Simulation summary

r2SCAN+rVV10//rev-vdW-DF2 predicts that the splitting of surface-bound SiH$_3$N(CH$_3$)$_2$ into adsorbed SiH$_2$N(CH$_3$)$_2$ and one hydrogen adatom on the silicon-terminated (112) face of tetragonal MoSi$_2$ precovered with 12.1 oxygen atoms per square nanometer (1.24 nm² surface supercell) (remark: the same calculation in rev-vdW-DF2 missed its lab check on clean surfaces' barriers; the layer has a lower arrangement that the search missed; the surface itself rearranges; may include a further rebuilding of the surface; it binds differently on the clean surface) has a change in apparent activation energy relative to the clean surface, both measured from the gas phase of 0.87 eV. r2SCAN+rVV10//rev-vdW-DF2 gives the reaction H2* → 2 H* on Rh(111) precovered with 9.9 O per nm² (1.01 nm² cell) (remark: the same calculation in rev-vdW-DF2 missed its lab check on clean surfaces' barriers; the layer rearranges into a higher form than its reference, and a lower one may exist; the search may have missed a lower arrangement of the layer; getting through the layer probably has a higher barrier; the slab's lower magnetic state isn't used; it binds differently on the clean surface) a change in apparent activation energy relative to the clean surface, both measured from the gas phase of 0.79 eV. RPBE//rev-vdW-DF2 predicts that the reaction Co(tmeda)Cl* → CoCl* + tmeda* on Co/Si-terminated CoSi(100) precovered with 15.4 Si per nm² (1.56 nm² cell, tmeda: tetramethylethylenediamine) (remark: the saddle has no imaginary mode on a rigid slab; the surface itself rearranges; the layer is metastable; a lower path, on which other bonds change too, may exist; DFT didn't follow the whole path; the saddle is mainly another motion than the bond's breaking; it binds differently on the clean surface; the clean surface's cell may differ in width) has a change in apparent activation energy relative to the clean surface, both measured from the gas phase of -0.14 eV. rev-vdW-DF2 gives the reaction Ru(EtCp)(dmpd)* → Ru(EtCp)* + dmpd* on Ru(0001) precovered with 5.0 H per nm² (1.59 nm² cell, dmpd: 2,4-dimethylpentadienyl) (remark: this method missed its lab check on clean surfaces' barriers; the search may have missed a lower arrangement of the layer; DFT didn't follow the whole path; the clean surface's value is doubtful) a change in apparent activation energy relative to the clean surface, both measured from the gas phase of -0.01 eV.